Computed values

Cl3Cr, free-standing 2D crystal by SevenNet-l3i5 (machine-learned potential) -> E_f -1.19 eV per atom
WMoO6 [Pm], sheet, 2 layers by vdW-DF -> calculated lowest direct band-gap energy E_dir 1.674 eV
In7AlN8 [Pm] by RPBE -> calculated electronic gap between occupied and empty levels 0.017 eV
HfSi4Ta [P21/m] by DFT (LDA) -> DOS near EF (about ±0.4 eV) 0.396 states/eV per atom